Relaxed structures from a DFT study of these cases:
- an O vacancy with added H near the interface of orthorhombic Hf0.5Zr0.5O2(100) on amorphous SiO2
- an O vacancy near the interface of orthorhombic Hf0.5Zr0.5O2(100) on amorphous SiO2

They can include metastable forms and reference structures, such as a clean host or a free molecule. Learned potentials proposed many of the starting structures, and made any amorphous part.

A periodic cell (HHf25O173Si37Zr25, net moment 1 μB), relaxed in r2SCAN:
261
Lattice="11.3069 0 0 0.0483 11.343 0 0 0 25.8547" pbc="T T T"
O 9.691 8.001 0.01
O 11.196 10.27 0.034
O 6.733 1.073 0.157
O 2.875 6.01 0.166
O 4.944 7.658 0.238
O 9.311 1.883 0.277
O 0.345 6.784 0.313
O 7.265 8.844 0.256
O 4.886 4.125 0.397
O 2.453 10.924 0.373
Zr 2.425 1.847 0.949
Zr 9.12 4.127 0.934
Hf 1.093 4.979 0.946
Hf 3.562 9.311 1.082
Zr 11.311 8.607 1.193
Zr 4.649 5.844 1.3
Zr 6.841 10.701 1.274
Hf 10.474 0.613 1.431
Hf 5.916 2.787 1.359
Hf 8.239 7.41 1.404
O 8.807 10.742 1.736
O 4.259 1.602 1.77
O 10.921 3.685 1.817
O 6.596 6.217 1.881
O 1.878 8.441 1.889
O 7.699 3.328 2.425
O 2.027 3.421 2.431
O 5.335 10.087 2.415
O 0.949 1.094 2.455
O 8.917 5.615 2.563
O 9.923 7.936 2.559
O 6.492 1.031 2.738
O 3.216 5.594 2.669
O 4.183 7.913 2.682
O 11.053 10.24 2.685
O 0.712 6.129 2.93
O 5.297 4.043 3.002
O 7.497 8.677 2.976
O 3.026 10.72 3.018
O 9.797 1.619 3.103
Zr 4.611 0.521 3.622
Zr 0.263 2.857 3.616
Zr 7.097 5.117 3.639
Zr 2.44 7.33 3.641
Zr 9.283 9.709 3.725
Hf 7.96 1.817 4.019
Hf 3.418 4.076 4.011
Hf 10.319 6.318 4.016
Hf 5.662 8.607 3.983
Hf 1.273 10.892 3.981
O 3.474 1.98 4.433
O 10.329 4.252 4.5
O 5.876 6.527 4.544
O 1.262 8.803 4.503
O 8.094 11.11 4.524
O 0.525 1.286 5.027
O 5.074 10.356 5.038
O 7.322 3.563 5.052
O 2.758 5.818 5.137
O 9.598 8.111 5.056
O 1.673 3.565 5.232
O 8.471 5.869 5.188
O 6.193 1.327 5.331
O 3.976 8.081 5.281
O 10.727 10.396 5.269
O 9.191 2.023 5.746
O 4.64 4.221 5.705
O 0.198 6.523 5.72
O 6.972 8.841 5.681
O 2.489 11.075 5.72
Zr 2.321 1.811 6.286
Zr 9.104 4.111 6.27
Zr 4.654 6.293 6.261
Zr 0.084 8.64 6.267
Zr 6.861 10.933 6.296
Hf 10.383 0.65 6.611
Hf 8.115 7.467 6.606
Hf 3.659 9.673 6.612
Hf 5.891 2.943 6.68
Hf 1.389 5.138 6.674
O 1.95 8.546 7.13
O 4.145 1.741 7.173
O 10.953 3.983 7.163
O 8.699 10.854 7.165
O 0.848 1.136 7.602
O 3.194 5.649 7.741
O 9.897 7.97 7.652
O 5.407 10.246 7.669
O 7.734 3.346 7.777
O 8.775 5.712 7.775
O 11.066 10.222 7.821
O 4.311 7.957 7.911
O 6.538 1.157 7.985
O 1.996 3.401 7.951
O 0.758 6.274 8.35
O 7.525 8.62 8.331
O 3.077 10.816 8.387
O 9.799 1.707 8.45
O 5.236 3.866 8.482
Zr 7.005 5.117 8.77
H 5.048 6.567 8.826
Zr 2.481 7.453 8.89
Zr 9.245 9.773 8.878
Zr 4.742 0.701 8.953
Zr 0.164 2.897 8.952
Hf 10.194 6.448 9.178
Hf 1.229 10.855 9.15
Hf 5.71 8.826 9.288
Hf 7.944 1.924 9.383
Hf 3.406 4.051 9.383
O 5.604 6.542 9.628
O 1.204 8.79 9.654
O 10.286 4.379 9.804
O 3.516 1.983 10.017
O 8.284 11.275 9.996
O 0.652 1.236 10.123
O 9.608 8.192 10.237
O 2.701 5.861 10.296
O 5.157 10.523 10.262
O 8.406 6.013 10.365
O 10.725 10.412 10.368
O 7.291 3.709 10.462
O 6.19 1.478 10.65
O 1.588 3.575 10.649
O 3.933 8.229 10.566
O 7.001 8.971 10.933
O 11.291 6.569 11.019
O 9.19 2.226 11.144
O 4.619 4.329 11.102
O 2.247 10.845 11.145
Zr 2.168 1.572 11.544
Zr 9.018 4.312 11.484
Zr 4.364 6.423 11.539
Zr 0.139 8.697 11.458
Hf 9.994 0.432 11.68
Zr 6.744 10.991 11.708
Hf 8.239 7.587 11.809
Hf 1.193 5.288 11.879
Hf 5.894 3.073 12.118
O 6.343 6.464 12.092
O 1.846 8.223 12.28
Hf 3.346 9.541 12.337
O 10.846 4.011 12.522
O 0.254 1.496 12.632
O 8.469 11.142 12.621
O 2.962 5.811 12.902
O 9.884 8.208 12.884
O 3.458 0.977 12.994
O 8.747 5.845 12.976
O 10.982 10.346 12.956
O 5.172 10.4 13.114
O 6.076 1.291 13.155
O 7.437 3.834 13.248
O 4.589 7.77 13.241
O 1.874 3.284 13.291
Si 0.256 2.891 13.426
Si 6.105 7.294 13.549
O 7.292 8.335 13.509
O 4.512 3.431 13.609
Si 4.792 0.518 13.807
O 0.746 5.868 13.812
Si 10.323 9.3 14.026
Si 7.801 5.185 14.144
O 2.684 9.863 14.197
Si 3.139 3.51 14.414
Si 2.217 6.119 14.387
O 6.474 6.061 14.577
O 0.286 8.728 14.832
O 11.012 2.71 14.883
O 9.189 9.627 15.133
O 2.832 4.873 15.225
O 2.497 7.442 15.243
Si 1.852 8.934 15.207
O 4.759 0.674 15.433
O 2.84 2.336 15.495
O 8.682 5.019 15.482
O 0.351 0.304 15.974
Si 11.051 1.778 16.203
Si 4.087 1.829 16.388
O 9.508 7.377 16.457
O 9.499 1.578 16.606
O 5.032 3.159 16.551
Si 9.198 8.967 16.631
Si 9.399 5.789 16.728
O 1.766 9.562 16.718
O 10.793 5.026 17.052
Si 0.532 10.515 17.155
O 0.535 2.643 17.317
O 7.482 3.082 17.317
O 7.77 9.163 17.426
O 10.431 9.71 17.4
Si 6.023 3.587 17.757
O 3.666 1.391 17.896
Si 8.684 2.175 17.861
Si 11.072 3.822 18.12
O 8.617 5.58 18.11
O 6.078 5.163 18.154
O 0.791 0.014 18.505
O 8.066 0.942 18.685
O 9.72 3.106 18.704
Si 7.065 8.924 18.897
Si 7.322 5.816 19.01
O 5.559 2.749 19.058
O 5.453 9.071 19.189
O 0.654 4.34 19.338
O 7.3 7.388 19.299
Si 4.252 1.847 19.359
O 1.276 6.911 19.689
O 7.786 9.958 19.91
Si 8.434 0.065 19.987
Si 0.305 10.96 19.98
O 0.554 9.383 20.061
O 10.057 11.251 20.113
O 4.721 0.537 20.153
O 3.29 2.66 20.398
O 7.464 5.065 20.427
Si 1.158 5.445 20.371
O 3.082 8.741 20.421
Si 1.546 8.247 20.572
Si 4.688 8.801 20.618
O 2.628 5.103 20.915
O 0.987 0.446 21.139
O 5.075 4.371 21.205
O 7.955 0.886 21.267
Si 3.564 3.913 21.429
O 5.192 7.446 21.355
Si 4.69 0.165 21.734
Si 6.577 4.621 21.701
O 0.183 5.533 21.666
O 5.071 9.938 21.714
O 1.067 7.955 22.098
O 7.211 3.26 22.272
O 3.258 0.42 22.373
Si 7.228 1.665 22.442
Si 1.688 0.658 22.563
O 5.737 1.061 22.577
O 6.499 5.772 22.841
Si 0.454 6.634 22.832
Si 5.465 7.023 22.9
O 3.369 3.682 23.027
O 1.391 2.139 23.148
O 4.09 6.681 23.662
O 10.4 6.788 23.682
O 1.227 10.923 23.672
O 8.097 1.399 23.786
O 6.172 8.221 23.756
O 1.616 6.219 23.86
Si 2.505 2.857 24.128
Si 2.826 6.952 24.674
O 3.309 1.738 24.956
O 2.659 8.482 25.172
Si 7.931 1.907 25.285
Si 10.19 6.457 25.271
Si 5.88 8.682 25.26
Si 1.146 11.101 25.261
O 1.87 3.591 25.482
O 10.685 4.806 25.514
O 7.442 3.412 25.637
O 5.211 10.11 25.64
O 0.597 1.228 25.779
O 8.638 5.912 25.811

A periodic cell (HHf25O173Si37Zr25, net moment 1 μB), relaxed in r2SCAN:
261
Lattice="11.3069 0 0 0.0483 11.343 0 0 0 25.8547" pbc="T T T"
O 9.695 8.002 0.002
O 11.202 10.271 0.033
O 6.735 1.07 0.153
O 2.875 6.008 0.167
O 4.939 7.66 0.238
O 9.313 1.876 0.274
O 0.347 6.78 0.309
O 7.264 8.841 0.261
O 4.885 4.118 0.397
O 2.458 10.924 0.379
Zr 2.431 1.85 0.948
Zr 9.121 4.124 0.929
Hf 1.093 4.973 0.939
Hf 3.565 9.312 1.093
Zr 11.326 8.604 1.187
Zr 4.654 5.843 1.292
Zr 6.841 10.701 1.278
Hf 10.479 0.611 1.431
Hf 5.92 2.781 1.355
Hf 8.248 7.409 1.402
O 8.807 10.739 1.738
O 4.265 1.594 1.771
O 10.922 3.679 1.81
O 6.599 6.213 1.872
O 1.89 8.431 1.896
O 7.703 3.324 2.416
O 2.035 3.427 2.423
O 5.349 10.091 2.435
O 0.958 1.09 2.454
O 9.938 7.928 2.543
O 8.915 5.61 2.562
O 6.5 1.033 2.736
O 3.243 5.603 2.679
O 4.206 7.92 2.691
O 11.054 10.239 2.683
O 0.729 6.106 2.921
O 5.304 4.035 3.006
O 7.507 8.667 2.988
O 3.035 10.711 3.022
O 9.801 1.617 3.103
Zr 4.621 0.525 3.624
Zr 0.27 2.855 3.61
Zr 7.084 5.114 3.632
Zr 2.474 7.331 3.661
Zr 9.279 9.708 3.716
Hf 7.963 1.826 4.014
Hf 3.425 4.086 4.021
Hf 10.344 6.29 3.988
Hf 5.669 8.601 4.009
Hf 1.279 10.881 3.978
O 3.469 1.977 4.429
O 10.335 4.23 4.502
O 1.256 8.796 4.492
O 8.106 11.124 4.53
O 5.925 6.541 4.565
O 0.513 1.278 5.024
O 9.595 8.082 5.014
O 7.322 3.567 5.053
O 2.762 5.817 5.137
O 5.087 10.365 5.062
O 1.673 3.557 5.23
O 8.503 5.827 5.192
O 6.18 1.343 5.314
O 3.987 8.089 5.278
O 10.715 10.38 5.272
O 4.637 4.213 5.715
O 0.194 6.516 5.71
O 7.017 8.882 5.721
O 2.483 11.071 5.719
O 9.174 2.019 5.764
Zr 2.33 1.799 6.28
Zr 9.094 4.093 6.302
Zr 0.079 8.621 6.255
Zr 6.855 10.958 6.291
Zr 4.704 6.285 6.357
Hf 8.121 7.392 6.493
Hf 10.389 0.645 6.592
Hf 3.672 9.666 6.611
Hf 5.886 2.951 6.679
Hf 1.394 5.132 6.651
O 1.924 8.564 7.115
O 4.149 1.715 7.174
O 10.935 3.995 7.169
O 8.685 10.819 7.19
O 0.841 1.14 7.592
O 9.852 7.992 7.625
O 3.16 5.637 7.738
O 5.457 10.209 7.712
O 7.693 3.392 7.777
O 8.694 5.75 7.818
O 11.087 10.237 7.817
O 1.986 3.392 7.942
O 4.231 7.996 7.894
O 6.551 1.158 7.974
O 0.731 6.281 8.324
O 9.789 1.709 8.44
O 7.501 8.459 8.42
O 3.099 10.816 8.382
O 5.208 3.826 8.495
Zr 0.164 2.896 8.949
Zr 6.857 5.199 8.852
Zr 2.465 7.428 8.866
Zr 9.335 9.84 8.882
Zr 4.76 0.696 8.963
H 7.832 7.884 9.129
Hf 1.263 10.855 9.148
Hf 10.185 6.443 9.16
Hf 5.536 8.763 9.344
Hf 7.94 1.949 9.365
Hf 3.387 4.055 9.372
O 5.633 6.611 9.627
O 1.191 8.788 9.642
O 10.278 4.391 9.798
O 3.514 1.974 10.019
O 8.299 11.278 9.997
O 0.662 1.24 10.104
O 9.559 8.213 10.208
O 2.69 5.855 10.284
O 5.076 10.518 10.323
O 7.288 3.719 10.447
O 8.393 6.041 10.39
O 10.739 10.43 10.366
O 6.198 1.466 10.626
O 1.58 3.575 10.638
O 3.864 8.238 10.561
O 6.959 8.947 10.928
O 11.282 6.589 11.005
O 9.18 2.238 11.14
O 4.637 4.328 11.074
O 2.224 10.843 11.138
Zr 2.166 1.57 11.537
Zr 9.014 4.329 11.482
Zr 4.429 6.418 11.46
Zr 0.151 8.702 11.454
Hf 9.971 0.439 11.681
Zr 6.73 10.973 11.696
Hf 1.204 5.304 11.857
Hf 8.229 7.594 11.856
Hf 5.9 3.071 12.106
O 6.367 6.421 12.146
O 1.833 8.263 12.301
Hf 3.356 9.568 12.344
O 10.845 4.027 12.514
O 0.242 1.509 12.613
O 8.453 11.13 12.618
O 2.986 5.83 12.851
O 9.889 8.22 12.883
O 3.455 0.936 12.982
O 8.757 5.848 13
O 10.974 10.363 12.953
O 6.072 1.29 13.132
O 5.194 10.391 13.142
O 7.432 3.841 13.246
O 4.596 7.778 13.191
O 1.876 3.284 13.274
Si 0.254 2.901 13.412
O 7.277 8.328 13.535
O 4.507 3.413 13.577
Si 6.089 7.279 13.569
Si 4.798 0.517 13.806
O 0.774 5.882 13.785
Si 10.332 9.312 14.026
Si 7.795 5.187 14.156
O 2.697 9.881 14.203
Si 2.254 6.138 14.34
Si 3.142 3.517 14.392
O 6.469 6.061 14.615
O 0.296 8.739 14.826
O 11.022 2.71 14.874
O 9.196 9.629 15.134
O 2.863 4.893 15.185
O 2.52 7.453 15.215
Si 1.864 8.94 15.201
O 4.768 0.696 15.429
O 2.844 2.353 15.485
O 8.679 5.011 15.492
O 0.357 0.304 15.973
Si 11.056 1.779 16.194
Si 4.091 1.85 16.38
O 5.035 3.18 16.545
O 9.513 7.375 16.45
O 9.502 1.582 16.595
Si 9.205 8.965 16.63
Si 9.403 5.788 16.73
O 1.774 9.558 16.716
O 10.798 5.024 17.047
Si 0.541 10.512 17.152
O 0.538 2.642 17.311
O 7.486 3.088 17.307
O 7.779 9.161 17.427
O 10.441 9.707 17.397
Si 6.029 3.599 17.753
O 3.668 1.408 17.887
Si 8.685 2.178 17.851
Si 11.075 3.821 18.116
O 8.63 5.587 18.119
O 6.09 5.173 18.156
O 0.807 0.007 18.504
O 8.061 0.947 18.674
O 9.723 3.105 18.696
Si 7.07 8.926 18.898
Si 7.332 5.822 19.016
O 5.563 2.758 19.051
O 5.456 9.066 19.183
O 0.656 4.337 19.335
O 7.31 7.394 19.308
Si 4.257 1.856 19.351
O 1.272 6.91 19.685
O 7.783 9.968 19.908
Si 8.435 0.074 19.977
Si 0.307 10.959 19.975
O 4.725 0.541 20.14
O 0.549 9.382 20.066
O 10.059 11.258 20.087
O 3.295 2.665 20.392
O 7.471 5.069 20.432
Si 1.159 5.443 20.367
O 3.081 8.737 20.411
Si 1.545 8.244 20.569
Si 4.687 8.799 20.611
O 2.63 5.106 20.91
O 0.979 0.445 21.141
O 5.078 4.378 21.202
O 7.968 0.899 21.259
Si 3.568 3.917 21.425
O 5.19 7.448 21.356
Si 4.692 0.167 21.721
Si 6.579 4.626 21.703
O 0.186 5.529 21.664
O 5.069 9.94 21.702
O 1.072 7.95 22.095
O 7.21 3.264 22.275
O 3.26 0.425 22.358
Si 7.232 1.667 22.436
Si 1.69 0.658 22.56
O 5.742 1.059 22.564
O 6.497 5.777 22.844
Si 0.458 6.63 22.831
Si 5.463 7.028 22.902
O 3.374 3.681 23.022
O 1.395 2.139 23.145
O 4.088 6.687 23.664
O 10.402 6.785 23.677
O 1.239 10.923 23.673
O 8.098 1.396 23.781
O 6.169 8.227 23.757
O 1.617 6.217 23.862
Si 2.51 2.855 24.124
Si 2.824 6.955 24.677
O 3.314 1.735 24.952
O 2.652 8.483 25.178
Si 7.934 1.902 25.28
Si 10.192 6.457 25.266
Si 5.88 8.683 25.264
Si 1.154 11.101 25.262
O 1.875 3.59 25.476
O 10.686 4.804 25.509
O 7.445 3.408 25.63
O 5.212 10.111 25.65
O 0.604 1.228 25.78
O 8.641 5.912 25.81

A periodic cell (HHf25O173Si37Zr25, net moment 1 μB), relaxed in r2SCAN:
261
Lattice="11.3069 0 0 0.0483 11.343 0 0 0 25.8547" pbc="T T T"
O 9.694 7.998 0.004
O 11.199 10.27 0.03
O 6.731 1.072 0.157
O 2.874 6.01 0.174
O 4.941 7.657 0.232
O 7.265 8.839 0.249
O 9.309 1.883 0.274
O 0.345 6.779 0.314
O 4.881 4.125 0.417
O 2.455 10.924 0.371
Zr 2.426 1.851 0.948
Zr 9.118 4.125 0.933
Hf 1.091 4.975 0.946
Hf 3.56 9.309 1.082
Zr 11.321 8.605 1.188
Zr 4.646 5.852 1.307
Zr 6.839 10.695 1.269
Hf 10.475 0.612 1.424
Hf 5.916 2.782 1.363
Hf 8.243 7.407 1.399
O 8.805 10.743 1.728
O 4.259 1.593 1.764
O 10.922 3.682 1.813
O 6.595 6.214 1.881
O 1.882 8.433 1.897
O 0.951 1.094 2.449
O 7.702 3.325 2.42
O 2.037 3.424 2.438
O 5.332 10.079 2.407
O 9.931 7.928 2.549
O 8.914 5.613 2.564
O 6.492 1.026 2.736
O 3.234 5.591 2.695
O 4.189 7.903 2.673
O 11.048 10.239 2.678
O 0.721 6.11 2.936
O 5.302 4.022 3.03
O 7.499 8.676 2.963
O 3.022 10.714 3.008
O 9.802 1.621 3.097
Zr 4.604 0.513 3.607
Zr 0.272 2.861 3.611
Zr 7.085 5.123 3.645
Zr 2.462 7.323 3.663
Zr 9.275 9.701 3.714
Hf 7.97 1.819 4.001
Hf 3.434 4.083 4.042
Hf 10.327 6.302 4.006
Hf 5.658 8.59 3.984
Hf 1.268 10.885 3.971
O 3.48 1.979 4.435
O 10.325 4.238 4.501
O 1.263 8.8 4.496
O 8.112 11.121 4.514
O 5.879 6.516 4.556
O 0.513 1.284 5.016
O 9.603 8.096 5.036
O 5.078 10.355 5.021
O 7.309 3.559 5.052
O 1.676 3.559 5.24
O 2.78 5.816 5.17
O 8.48 5.848 5.205
O 6.196 1.316 5.313
O 3.975 8.09 5.265
O 10.724 10.387 5.26
O 0.202 6.515 5.716
O 7.008 8.867 5.65
O 2.476 11.074 5.708
O 9.171 2.029 5.754
O 4.643 4.199 5.776
Zr 2.317 1.794 6.282
Zr 9.096 4.108 6.285
Zr 0.083 8.633 6.26
Zr 6.859 10.911 6.283
Zr 4.7 6.297 6.371
Hf 10.372 0.636 6.583
Hf 5.901 2.878 6.628
Hf 8.121 7.466 6.577
Hf 3.657 9.658 6.589
Hf 1.393 5.14 6.668
O 1.929 8.541 7.126
O 4.145 1.716 7.153
O 10.936 3.996 7.157
O 8.69 10.849 7.16
O 0.819 1.133 7.59
O 9.907 7.97 7.644
O 5.404 10.222 7.637
O 7.636 3.428 7.758
O 3.195 5.597 7.797
O 8.752 5.739 7.803
O 11.05 10.227 7.819
O 4.261 7.975 7.876
O 6.524 1.163 7.979
O 1.958 3.384 7.951
O 7.54 8.588 8.321
O 9.759 1.741 8.418
O 0.763 6.261 8.353
O 3.054 10.81 8.37
O 5.22 3.741 8.608
Zr 6.963 5.284 8.834
Zr 4.714 0.634 8.942
Zr 0.122 2.89 8.94
Zr 2.499 7.453 8.888
Zr 9.234 9.77 8.875
Hf 1.211 10.853 9.14
Hf 10.202 6.457 9.175
Hf 5.714 8.69 9.251
Hf 7.938 1.94 9.36
H 5.556 3.256 9.382
Hf 3.233 4.091 9.433
O 5.648 6.582 9.639
O 1.201 8.793 9.652
O 10.267 4.379 9.797
O 3.478 1.968 9.984
O 8.268 11.296 9.97
O 0.628 1.239 10.112
O 9.608 8.2 10.235
O 5.169 10.464 10.221
O 2.658 5.882 10.332
O 7.261 3.738 10.426
O 8.42 6.033 10.393
O 10.71 10.423 10.365
O 6.144 1.504 10.619
O 1.564 3.595 10.643
O 3.894 8.216 10.558
O 7.009 8.959 10.934
O 11.273 6.577 11.028
O 9.16 2.237 11.134
O 4.597 4.292 11.069
O 2.255 10.845 11.144
Zr 0.129 8.707 11.45
Zr 2.17 1.553 11.531
Zr 9.011 4.324 11.484
Zr 4.441 6.417 11.464
Hf 9.983 0.442 11.678
Zr 6.728 10.978 11.659
Hf 8.245 7.598 11.832
Hf 1.196 5.335 11.913
O 6.378 6.412 12.144
Hf 5.887 3.081 12.162
O 1.817 8.226 12.296
Hf 3.352 9.499 12.315
O 10.847 4.034 12.524
O 0.253 1.518 12.618
O 8.451 11.13 12.587
O 3.003 5.836 12.886
O 9.894 8.22 12.894
O 3.473 1.043 12.984
O 8.77 5.846 12.994
O 10.975 10.368 12.955
O 6.086 1.293 13.146
O 5.153 10.418 13.076
O 4.614 7.778 13.192
O 1.88 3.316 13.286
O 7.447 3.842 13.255
Si 0.264 2.909 13.418
O 7.29 8.33 13.526
O 4.529 3.466 13.623
Si 6.11 7.278 13.565
Si 4.79 0.526 13.79
O 0.784 5.903 13.829
Si 10.338 9.315 14.031
Si 7.815 5.194 14.158
O 2.703 9.884 14.175
Si 3.142 3.535 14.412
Si 2.272 6.152 14.372
O 6.488 6.065 14.616
O 0.308 8.752 14.832
O 11.027 2.718 14.878
O 9.203 9.634 15.139
O 2.861 4.902 15.224
O 2.543 7.476 15.23
Si 1.878 8.96 15.195
O 4.756 0.682 15.416
O 2.846 2.358 15.489
O 8.699 5.014 15.493
O 0.36 0.312 15.972
Si 11.06 1.786 16.197
Si 4.093 1.839 16.377
O 5.045 3.161 16.544
O 9.524 7.379 16.456
O 9.508 1.587 16.599
Si 9.215 8.969 16.634
Si 9.414 5.792 16.735
O 1.793 9.583 16.708
O 10.808 5.031 17.06
Si 0.55 10.521 17.151
O 0.544 2.646 17.315
O 7.492 3.087 17.317
O 7.788 9.164 17.43
O 10.453 9.709 17.398
Si 6.032 3.589 17.755
O 3.669 1.398 17.884
Si 8.693 2.179 17.858
Si 11.083 3.823 18.123
O 8.629 5.587 18.116
O 6.089 5.165 18.155
O 0.809 0.014 18.505
O 8.073 0.944 18.68
O 9.731 3.106 18.703
Si 7.075 8.925 18.899
Si 7.331 5.819 19.012
O 5.563 2.748 19.052
O 5.46 9.069 19.184
Si 4.253 1.849 19.349
O 0.667 4.336 19.341
O 7.308 7.391 19.304
O 1.282 6.911 19.689
O 7.79 9.963 19.911
Si 8.442 0.069 19.983
Si 0.313 10.96 19.976
O 4.716 0.534 20.14
O 0.558 9.383 20.065
O 10.065 11.253 20.099
O 3.294 2.662 20.392
O 7.471 5.067 20.429
Si 1.168 5.444 20.371
O 3.086 8.745 20.417
Si 1.552 8.246 20.573
Si 4.693 8.801 20.613
O 2.639 5.106 20.915
O 0.989 0.448 21.137
O 5.083 4.365 21.201
O 7.97 0.892 21.264
Si 3.571 3.912 21.426
O 5.189 7.445 21.353
Si 4.693 0.165 21.723
Si 6.583 4.621 21.701
O 0.191 5.53 21.665
O 5.08 9.94 21.705
O 1.076 7.951 22.099
O 7.221 3.263 22.272
O 3.263 0.417 22.367
Si 7.234 1.667 22.437
Si 1.693 0.658 22.56
O 5.741 1.067 22.559
O 6.497 5.772 22.84
Si 0.46 6.63 22.833
Si 5.462 7.022 22.898
O 3.376 3.68 23.024
O 1.397 2.139 23.145
O 4.088 6.68 23.663
O 10.405 6.784 23.679
O 1.232 10.923 23.669
O 8.093 1.396 23.785
O 6.17 8.221 23.75
O 1.618 6.213 23.865
Si 2.509 2.857 24.126
Si 2.826 6.949 24.678
O 3.312 1.738 24.955
O 2.652 8.478 25.174
Si 7.928 1.906 25.284
Si 10.191 6.454 25.268
Si 5.879 8.681 25.255
Si 1.15 11.101 25.258
O 1.873 3.592 25.48
O 10.685 4.803 25.513
O 7.438 3.41 25.636
O 5.211 10.109 25.635
O 0.599 1.228 25.775
O 8.638 5.909 25.808
